DFT results

PBEsol ΔSCF on r2SCAN+rVV10 geometries run on pristine Co(0001), surface Co atom (bonded to 9 Co, and to Mg of the adsorbate; 0.1 Å below the adsorbate-free surface's top heavy atom; one of 3 alike) beside intact adsorbed MgCp2, coverage 1.19 per nm² (remark: its lab check passed, but had no case like this; partly dissociated, with a bond stretched by over 18%; its calibration, in a metal, may not carry over; at best metastable, as a reacted form is lower; about the mean of a spin-split line) finished: core-level Co 2p3/2 binding energy (from the Fermi level, calibrated to one measured line) = 778.20 eV